## TlSi6 in P-3m1
r2SCAN+rVV10 results
net magnetic moment μ: 0.0 Bohr magnetons per atom

## TiFeCoAl in F-43m, (311) surface, no spin
r2SCAN results
remark: may be polar
surface energy per unit area: 3.4 J/m^2

## Ag₂AlZr₂(001) in #139
r2SCAN results
workfunction: 3.5 eV

## C₂MgN₄Zn in #24
r2SCAN results
ΔEf: -0.4 eV per atom

## Ag₁₂O₁₆P₂RhW in #196
r2SCAN results
cell volume per atom: 14 A^3/atom

## CrCo6IrAs24 in P-1
r2SCAN results
remark: the magnetic order is undecided
maximum local magnetic moment: 2.59 μ_B
saturation magnetization: 0.00 T
unsigned degree of spin polarisation at EF: 0.00 %
magnetic energy difference ΔE = E_other − EFM (lowest-energy other order): -3 meV per magnetic atom

## Fe₅Zn in #123
r2SCAN results
net magnetic moment μ: 2.2 Bohr magnetons per atom

## GeSSe in #137
r2SCAN+D4 results
incompressibility: 20 GPa